Computed values

Ge4NiPt3Zr4 (R3m, rhombohedral) / MACE-MPA-0 (machine-learned potential) / energy of formation -0.92 eV per atom
Ti2SSe3 (P3m1) / DFT (PBEsol) (remark: doubtful: it includes the strain energy of another functional's geometry) / energy of formation -1.06 eV per atom
Ti2WMoC4 (C2/m) / DFT (PBE) / energy of formation -0.49 eV per atom
SnC (P63mc) / DFT (LDA) (remark: doubtful: it includes the strain energy of another functional's geometry) / energy of formation 0.84 eV per atom
SrHfSb2Te2 (P4mm) / DFT (PBEsol) / energy of formation -0.76 eV per atom
GaInSe2 (R3m, rhombohedral) / PBE+D3(BJ) / energy of formation -0.49 eV per atom
CoF7Li4 (F-43m, cubic) / DFT (PBE) / energy of formation -2.55 eV per atom
LaY3O6 (R-3), R3 order with 12% unlike pairs / DFT (PBE) (remark: doubtful: it includes the strain energy of another functional's geometry) / energy of formation -3.51 eV per atom
Cd2Hg3SeTe4 (Imm2, orthorhombic) / PET-MAD-S 1.6 (machine-learned potential) / energy of formation -0.36 eV per atom
AlGa5N6 (R3, rhombohedral) / PET-OMat-S (machine-learned potential) / energy of formation -0.67 eV per atom
AlLa2MnS6 (P4/mmm, tetragonal) / DFT (PBE) (remark: doubtful: it includes the strain energy of another functional's geometry) / energy of formation -1.34 eV per atom
AlN2Sc (Fd-3m, cubic) / DFT (PBE) (remark: doubtful: it includes the strain energy of another functional's geometry) / energy of formation -1.48 eV per atom